Experimentally, PbPdF4 (I4/mcm) has a density of 6.92 g/cm³ (KBrF4 type, X-ray).
Q: What does optB86b-vdW give for PbPdF4 in No. 140?
A: The density ρ is 6.83 g/cm^3 and the E_compound − E_competing phases is -16 meV per atom.